InGaZnO₄ (amorphous, low density, 5.53 g/cm³), O atom (bonded to 1 Ga and 2 Zn; 3.11 Å from the defect) at an O vacancy holding one H (charge +1; as H on metal; the missing O was bonded to 1 In and 2 Zn; nearest metals Zn at 1.5 Å, Zn at 1.6 Å, In at 2.5 Å, Ga at 2.9 Å and Zn at 3.4 Å) by r2SCAN (remark: such values missed their lab check; a learned potential made the glass) => NQCC C_Q for ¹⁷O 4.53 MHz, EFG asymmetry parameter η 0.58